Calculated properties

With r2SCAN with HSE06 band edges, we obtain for Ca-site Ce in SrCa3Hf4O12 [Pm, No. 6] (1b site (0.98, 0.5, 0.91), under growth conditions most favorable to the defect) a formation energy at the VBM for charge state +2 of -7.48 eV, a formation energy at the VBM for charge state +1 of -4.74 eV, a formation energy at the VBM for charge state 0 of 0.86 eV and a formation energy at the VBM for charge state -1 of 7.18 eV.

Calculations on the Al self-interstitial in calcium ferrite-type magnesium aluminium oxide [Pnma, No. 62] with HSE06 (remark: further charges may be stable) yield a (+3/+2) level relative to the valence band maximum of 4.71 eV, a (+3/+2) level's depth below the conduction band minimum of 2.42 eV, a (+2/+1) level relative to the valence band maximum of 5.63 eV, a (+2/+1) level's depth below the conduction band minimum of 1.50 eV, a (+1/0) level relative to the valence band maximum of 7.11 eV and a (+1/0) level's depth below the conduction band minimum of 0.03 eV.

Calculations on a defect pair of Zr-site Al and Hf-site Si in hafnium zirconate [Pc, No. 7] (ordered alloy) with PBE0 (remark: some electrons of Al_Zr–Si_Hf(-2) may be the host's own) yield a (−1/−2) level relative to the valence band maximum of 5.56 eV.

With r2SCAN with HSE06 band edges, we obtain for Ga vacancy in monoclinic GaAlO3 [C2/m] (in the growth that favours it most) a formation energy at the VBM for charge state +2 of 3.73 eV, a formation energy at the VBM for charge state +1 of 4.79 eV, a formation energy at the VBM for charge state 0 of 6.03 eV, a formation energy at the VBM for charge state -1 of 7.90 eV, a formation energy at the VBM for charge state -2 of 8.74 eV and a formation energy at the VBM for charge state -3 of 11.27 eV.

Calculations on the W self-interstitial in 2H-tungsten(IV) sulfide with HSE06 yield a (0/−1) level relative to the valence band maximum of 1.25 eV and a (0/−1) level's depth below the conduction band minimum of 0.34 eV.

With r2SCAN with HSE06 band edges, we obtain for Ga-site Pm in Ga7AlP8 [F-43m, No. 216] (at (0.0, 0.25, 0.25), Wyckoff 24g, synthesis conditions most conducive to this defect) a ΔHf (EF = E_VBM + Eg/2) of 2.71 eV.

With DD-RSH-CAM, we obtain for K-site Ba in KNaS [Pnma, No. 62] (remark: further charges may be stable) a (+1/0) level relative to the valence band maximum of 4.81 eV and a (+1/0) level's depth below the conduction band minimum of 0.07 eV.

With HSE06, we obtain for V_Si-mediated O_Si diffusion in elemental silicon (q = -1, unpaired electrons: 1) (remark: The program warned of excitonic_instability at the lowest form or on the highest hop, so an electronic state may not be the lowest; In HSE06 the form with 3 unpaired electrons is 0.09 eV lower, and its own barrier is 2.28 eV) a migration barrier in all three dimensions of 1.77 eV and a peak energy of the highest guest-atom jump of 1.70 eV.

Calculations on the (214) surface of V4O7 [P-1] (ending in 1.5 O (out of 2 O) over 0.5 O (out of 2 O) and V4O3) with r2SCAN yield a direction-averaged surface stress (tensile positive) of 0.2 N/m.

Calculations on S on As's site in BaGa2As2 [P21/c] (site 4e at 0.29 0.11 0.97) with r2SCAN+rVV10 with HSE06 band edges (remark: further charges may be stable) yield a zero-phonon line for hole capture in charge state -1 of 1.19 eV, an E_rel (h⁺ capture at q = -1) of 0.73 eV, a mean phonon energy of the q → q + 1 hole-capture transition with q = -1 of 13 meV, a lower-bound Huang-Rhys factor for capture of a hole by the defect with charge -1 of 58.0, a classical activation energy for non-radiative capture of a hole by the defect with charge -1 of 0.07 eV and a free-to-bound emission peak (radiative hole capture, initial q = -1) of 0.47 eV.

With r2SCAN, we obtain for WMo5Al2 [P-4m2, No. 115] a NN Mo–Mo separation of 2.47 Å, a W–Mo nearest-neighbor distance of 2.49 Å and a Mo–Al nearest-neighbor distance of 2.76 Å.

Calculations on a (100)-oriented gadolinium disilicate surface [Pnma, No. 62] (2 O termination above Si, from the bulk band edges) with HSE06 yield a CBM depth below vacuum of 2.1 eV.

With r2SCAN, we obtain for the (001) surface of NbMnP [Pnma] (ending in Nb over P) a direction-averaged surface stress (tensile positive) of 0.7 N/m.

Calculations on the (10-1) surface of BaGeS3 [P21/c] (ending in BaS over S) with r2SCAN+rVV10 yield an offset of occupied surface levels above the VB edge of 0.41 eV and a direction-averaged surface stress (tensile positive) of -0.1 N/m.

With r2SCAN, we obtain for the (101) surface of D022 VPt3 [I4/mmm] (ending in Pt over V) a work function Φ of 4.8 eV.

With r2SCAN with HSE06 band edges, we obtain for antisite Bi on the Al sublattice in Bi3Al5O12 [Ia-3d, No. 230] (position 16a, x/a = 0, y/b = 0, z/c = 0) (remark: further charges may be stable) a full width at half maximum of the emission band at 300 K for electron capture at charge +2 of 0.81 eV.